Computed values

1. Ge₂Te₃(101̄2) surface (space group P3̄1m): r2SCAN+rVV10 surface energy σ 0.3 J/m²
2. perovskite strontium stannate(001) surface (space group Pnma): r2SCAN surface energy σ 1.4 J/m²
3. copper germanate (CuGeO₃) (space group C2/m), (100) surface: r2SCAN+U+rVV10 surface energy σ 0.3 J/m²
4. intermetallic MgNiIn(110) surface (space group F4̄3m), spin-restricted: r2SCAN surface energy σ 1.0 J/m²